Computed values

crystal	space group	case	method	remark	result
Hf2W2C3Si	P63/mmc	-	hybrid DFT (HSE06)	-	elastic constant C33 422.6 GPa; elastic constant C44 187.7 GPa; Poisson's ratio (Hill average) 0.238
ZrFeZn4	F-43m	-	TM	-	theoretical widest gap near the Fermi level 0.378 eV; theoretical gap between filled and empty levels 0.378 eV
Hf2Ni	I4/mcm	Cu substituting for Ni, 25% Cu	r2SCAN+rVV10+SOC	doubtful: the average over energy may be far from the value at the Fermi level itself, and can even change the other way	density of states within about 0.4 eV of the Fermi level 0.998 states/eV per atom
ordered AlP0.6As0.4	C2	neutral P vacancy (VP) (site 2 of 2), 30-atom supercell	DD-r2SCANH	-	theoretical gap between filled and empty levels 1.071 eV; net spin moment of the cell 1 μB; largest spin moment on one atom 0.058 μB
Cr2Pd2C	R-3m	-	PBEsol+DMFT	-	theoretical band gap 0.00 eV
Np2Pt2In	P4/mbm	-	r2SCAN-L	-	density of states within about 0.2 eV of the Fermi level 1.062 states/eV per atom; spin polarisation near the Fermi level 43.12 %; largest spin moment on one atom 3.525 μB
ZrNbMn2	P4/mmm	(110) facet, 4.3 Å thin film	optPBE-vdW	-	net magnetic moment 0.69 μB per atom
Hf2MoSi2	P4/mbm	(100) surface, 9.9 Å film	DFT (r2SCAN)	-	work function 4.11 eV